Crystal & Symmetry & System & Theory & Result \\
\hline
Hf2Ti5IrSi8 & Pm & +2.4% biaxial strain in the (010) plane & DFT (r2SCAN) & density of states within about 0.4 eV of the Fermi level 0.466 states/eV per atom; energy relative to the unstrained cell 13.85 meV/atom; mean in-plane stress, positive in tension 5.885 GPa \\
orthorhombic GePd & - & - & RPBE & density of states within about 0.4 eV of the Fermi level 0.319 states/eV per atom \\
ThB2C & R-3m & - & DFT (PBEsol) & density of states within about 0.4 eV of the Fermi level 0.243 states/eV per atom; shear modulus (Hill average) 129.5 GPa; Young's modulus (Hill average) 317.1 GPa; elastic constant C11 421.5 GPa; elastic constant C12 66.90 GPa; elastic constant C13 101.0 GPa \\
F₄Ge₃Sb₄Zn₃ & Imm2, no. 44 & - & DFT (PBEsol) & density of states within about 0.4 eV of the Fermi level 0.351 states/eV per atom \\
Ga₃GeInTe₇ & P3m1, no. 156 & - & rVV10 & density of states within about 0.4 eV of the Fermi level 0.491 states/eV per atom \\
As₅Cr₆P & R32, no. 155 & - & DFT (PBEsol) & density of states within about 0.4 eV of the Fermi level 0.694 states/eV per atom; spin polarisation near the Fermi level 21.95 %; largest spin moment on one atom 2.042 μB \\
Mg₃Ru₂ & P4₁32, no. 213 & - & DFT (LDA) & density of states within about 0.4 eV of the Fermi level 0.519 states/eV per atom \\
BNi₃ & Pnma, no. 62 & - & WC & density of states within about 0.4 eV of the Fermi level 0.910 states/eV per atom \\
Al₄As₅In₂P & P3m1, no. 156 & applied [11̄00]–[112̄0] shear of +1.8% & DFT (PBEsol) & density of states within about 0.4 eV of the Fermi level 0.303 states/eV per atom; energy relative to the unstrained cell 0.433 meV/atom; shear stress 0.442 GPa \\
ordered Ta₀.₅Nb₀.₅N & P3m1, no. 156 & at 5 GPa & DFT (r2SCAN) & density of states within about 0.4 eV of the Fermi level 0.265 states/eV per atom \\
CIrS₄ & P2₁/c, no. 14 & -0.75% axial strain in the [100] direction & DFT (PBEsol) & density of states within about 0.4 eV of the Fermi level 0.135 states/eV per atom; energy relative to the unstrained cell 0.466 meV/atom; uniaxial stress, positive in tension -0.996 GPa \\
PtBiSb & R3 & -0.5% biaxial strain in the (0001) plane & LAK & density of states within about 0.4 eV of the Fermi level 0.210 states/eV per atom \\